First-principles data

[r2SCAN on r2SCAN+rVV10 geometries] clean Rh(111), surface Rh atom (bonded to 9 Rh, and to N of the adsorbate; 0.2 Å above the adsorbate-free surface's top heavy atom) beside intact adsorbed N2, surface concentration Γ = 1.01 nm⁻²: ground-state Bader charge of Rh = 0.14 e, final-state Bader charge of Rh, including the core-hole charge = 0.01 e